Computed values

Compound; Case; Theory; Remark; Integrated s spin density within the atom's PAW sphere [electrons]
glassy InGaZnO4; "H atom (neighbours Zn at 1.66 Å (which has 3 O), Zn at 1.81 Å (3 O); nearest O at 2.27 and 2.46 Å) at an O vacancy with one H 2.5 Å away (charge 0; as H on metal; the missing O was bonded to 2 In and 2 Zn; the metals nearest to the vacant site are In at 2.3 Å, Zn at 2.4 Å, Zn at 2.4 Å, In at 2.8 Å and Zn at 2.9 Å)"; HSE06 on r2SCAN geometries; "a learned potential made the glass; it may ionize in a larger cell; this form is never the stable one in HSE06"; 0.004